| crystal | symmetry | system | method | remark | result | lab value |
|---|---|---|---|---|---|---|
| Mn2Ge4SeTe5 | C2/m | - | PBEsol | not the ground state | ρ 6.483 g/cm^3; average distance from each atom to its closest neighbor 2.814 angstrom; lattice parameter a 13.50 angstrom; unit cell dimension b 4.084 angstrom; length of lattice vector c 11.48 angstrom; conventional unit cell angle β 115.3 degrees | - |
| MgHgZn8Se6Te4 | C2, no. 5 | - | HSE06 | - | ρ 5.467 g/cm^3; average distance from each atom to its closest neighbor 2.539 angstrom; lattice parameter a 5.935 angstrom; unit cell dimension b 29.87 angstrom; length of lattice vector c 5.934 angstrom; conventional unit cell angle β 90.24 degrees | - |
| lithium hafnium oxide (LiHf3O6) | Cm, no. 8 | - | r2SCAN | - | ρ 8.763 g/cm^3; average distance from each atom to its closest neighbor 2.008 angstrom; lattice parameter a 14.96 angstrom; unit cell dimension b 3.146 angstrom; length of lattice vector c 5.141 angstrom; conventional unit cell angle β 91.33 degrees | - |
| Mn2Ru3Pt2Ni3 | P4/mmm | - | PBEsol | - | ρ 12.94 g/cm^3; average distance from each atom to its closest neighbor 2.550 angstrom; lattice parameter a 2.627 angstrom; length of lattice vector c 18.21 angstrom; average distance from the Ru site to its 12 nearest neighbors 2.617 angstrom | - |
| VSnS3Se | Pm, no. 6 | - | r2SCAN+rVV10 | - | ρ 4.415 g/cm^3; average distance from each atom to its closest neighbor 2.441 angstrom; lattice parameter a 5.847 angstrom; unit cell dimension b 3.512 angstrom; length of lattice vector c 6.315 angstrom; conventional unit cell angle β 90.57 degrees | - |
| Cu2Te2Se | C2/m, no. 12 | - | r2SCAN | - | ρ 6.918 g/cm^3; average distance from each atom to its closest neighbor 2.651 angstrom; lattice parameter a 6.761 angstrom; unit cell dimension b 3.882 angstrom; length of lattice vector c 8.755 angstrom; conventional unit cell angle β 105.5 degrees | - |
| WCo4Pd4 intermetallic | Cm, no. 8 | - | PBEsol | - | ρ 12.13 g/cm^3; average distance from each atom to its closest neighbor 2.525 angstrom; lattice parameter a 11.30 angstrom; unit cell dimension b 3.613 angstrom; length of lattice vector c 7.951 angstrom; conventional unit cell angle β 134.5 degrees | - |
| MgGa2SiO6 | P-6m2, no. 187 | - | r2SCAN+D3(BJ) | - | ρ 4.835 g/cm^3; average distance from each atom to its closest neighbor 1.812 angstrom; lattice parameter a 3.150 angstrom; length of lattice vector c 11.50 angstrom; average distance from the Mg site to its 3 nearest neighbors 1.819 angstrom | - |
| mercury molybdenum fluoride (HgMoF6) | R-3, no. 148 | - | PBEsol | - | ρ 4.346 g/cm^3; average distance from each atom to its closest neighbor 2.022 angstrom; lattice parameter a 5.756 angstrom; length of lattice vector c 16.41 angstrom; average distance from the Mo site to its 6 nearest neighbors 1.838 angstrom | - |
| Li2CdGeSe3Te | Cm | - | r2SCAN | - | ρ 4.491 g/cm^3; average distance from each atom to its closest neighbor 2.476 angstrom; lattice parameter a 8.458 angstrom; unit cell dimension b 8.310 angstrom; length of lattice vector c 7.201 angstrom; conventional unit cell angle β 124.6 degrees | - |
| Hg2SnGeBi3P | P1, no. 1 | - | r2SCAN | - | ρ 7.987 g/cm^3; average distance from each atom to its closest neighbor 2.597 angstrom; lattice parameter a 6.411 angstrom; unit cell dimension b 6.604 angstrom; length of lattice vector c 7.537 angstrom; average distance from the Bi site to its 4 nearest neighbors 2.958 angstrom | - |
| Ru7RhNi2 intermetallic | P3m1, no. 156 | - | r2SCAN | - | ρ 11.83 g/cm^3; average distance from each atom to its closest neighbor 2.584 angstrom; lattice parameter a 2.682 angstrom; length of lattice vector c 20.90 angstrom; average distance from the Rh site to its 12 nearest neighbors 2.681 angstrom | - |
| tin lead silicide (Sn6Pb5Si5) | P3m1, no. 156 | - | r2SCAN | - | ρ 6.165 g/cm^3; average distance from each atom to its closest neighbor 2.675 angstrom; lattice parameter a 4.444 angstrom; length of lattice vector c 29.74 angstrom; average distance from the Pb site to its 4 nearest neighbors 2.823 angstrom | - |
| TaPt6Sn intermetallic | P4/mmm, no. 123 | - | r2SCAN | - | ρ 19.03 g/cm^3; average distance from each atom to its closest neighbor 2.776 angstrom; lattice parameter a 3.993 angstrom; length of lattice vector c 8.047 angstrom; average distance from the Ta site to its 12 nearest neighbors 2.782 angstrom | - |
| Ca3Ni7SiGe | R-3m, no. 166 | R-3m order with 0% unlike pairs | r2SCAN | - | ρ 5.900 g/cm^3; average distance from each atom to its closest neighbor 2.494 angstrom; lattice parameter a 5.184 angstrom; length of lattice vector c 45.85 angstrom | - |
| YGe2 | P6/mmm | - | r2SCAN | - | ρ 6.029 g/cm^3; average distance from each atom to its closest neighbor 2.742 angstrom; lattice parameter a 4.363 angstrom; length of lattice vector c 3.912 angstrom; average distance from the Ge site to its 3 nearest neighbors 2.519 angstrom | a = 3.935, c = 4.139 Å (AlB2 type) |